Computed values

compound & symmetry & case & functional & median energy of optical excitations [eV] \\
\hline
Cu2BiInSe4 & I-42m & - & r2SCAN & 3.196 \\
InWN3 & Pmc21 & - & AK13 & 4.250 \\
KLa2NbO6 & R3, #146 & - & PBEsol & 7.702 \\
Pb3Te2Br2 & C2/m, #12 & +1.5% biaxial strain in the (001) plane & rVV10 & 2.796 \\